Nb2VN3 (Cm, no. 8); GGA-PBE; shortest distance from V to its first shell of neighbours: 2.146 Å; longest distance from V to its first shell of neighbours: 2.216 Å
TaVS5 (P2/m, no. 10); GGA-PBEsol; shortest distance from V to its first shell of neighbours: 2.190 Å; longest distance from V to its first shell of neighbours: 2.665 Å
MgV2O6 (C2/m); GGA-PBEsol; shortest distance from V to its first shell of neighbours: 1.635 Å; longest distance from V to its first shell of neighbours: 2.055 Å
Zr2V2WRe (C2/m); GGA-PBEsol; shortest distance from V to its first shell of neighbours: 2.598 Å; longest distance from V to its first shell of neighbours: 2.623 Å
ZrTaVSi6 (P2, no. 3); r²SCAN; shortest distance from V to its first shell of neighbours: 2.517 Å; longest distance from V to its first shell of neighbours: 2.850 Å
PbV2O6 (C2/m, no. 12); rev-vdW-DF2; shortest distance from V to its first shell of neighbours: 1.646 Å; longest distance from V to its first shell of neighbours: 1.693 Å
spinel V3O4, -2.4% (001) biaxial strain; GGA-PBEsol (remark: doubtful: the cells may be in different spin or electronic states, so their differences needn't come from the stated change); shortest distance from V to its first shell of neighbours: 1.919 Å
Ti2VMoN4 (Cm, no. 8); GGA-PBE; shortest distance from V to its first shell of neighbours: 2.018 Å; longest distance from V to its first shell of neighbours: 2.217 Å
PtV2P2Br2 (C2/m, no. 12); GGA-PBE; shortest distance from V to its first shell of neighbours: 2.303 Å; longest distance from V to its first shell of neighbours: 2.374 Å
VPtTe4 (P2/m, no. 10); PBE+D3(BJ); shortest distance from V to its first shell of neighbours: 2.686 Å; longest distance from V to its first shell of neighbours: 2.715 Å
TiV3O8 (P2/m); GGA-PBEsol; shortest distance from V to its first shell of neighbours: 1.880 Å; longest distance from V to its first shell of neighbours: 1.962 Å
Al3V3N8 (Pm); GGA-PBEsol; shortest distance from V to its first shell of neighbours: 1.714 Å; longest distance from V to its first shell of neighbours: 2.121 Å
NbWV2O8 (P2/m, no. 10); GGA-PBE; shortest distance from V to its first shell of neighbours: 1.959 Å; longest distance from V to its first shell of neighbours: 2.023 Å
Nb2TiVO8 (Cm); GGA-PBEsol; shortest distance from V to its first shell of neighbours: 1.852 Å; longest distance from V to its first shell of neighbours: 2.187 Å
TaVMoO8 (Cm, no. 8); r²SCAN; shortest distance from V to its first shell of neighbours: 1.589 Å; longest distance from V to its first shell of neighbours: 1.712 Å
V2W3 (C2/m, no. 12); GGA-PBEsol; shortest distance from V to its first shell of neighbours: 2.589 Å; longest distance from V to its first shell of neighbours: 3.089 Å
Hf2V2CN3 (C2/m); r²SCAN; shortest distance from V to its first shell of neighbours: 2.006 Å; longest distance from V to its first shell of neighbours: 2.339 Å